Calculated properties

Q: What does r2SCAN meta-GGA give for TaNbC (Cm, monoclinic)?
A: The average distance from Nb to its 3 nearest neighbors is 2.194 Å and the average distance from Ta to its 3 nearest neighbors is 2.182 Å.

Q: What does GGA-PBEsol give for Ta2NbW3C4 (Pm, monoclinic)?
A: The average distance from Nb to its 3 nearest neighbors is 2.163 Å and the average distance from W to its 3 nearest neighbors is 2.117 Å.

Q: What does r2SCAN meta-GGA give for Nb2V4N3 (C2, monoclinic)?
A: The average distance from Nb to its 3 nearest neighbors is 2.107 Å and the average distance from V to its 3 nearest neighbors is 2.022 Å.